compound & symmetry & system & theory & atomic volume [Å³ per atom] \\
\hline
Sn$_{7}$Ge$_{3}$Si$_{6}$ & Pm & biaxially strained by +1.5% in the (010) plane & r²SCAN & 27.3 \\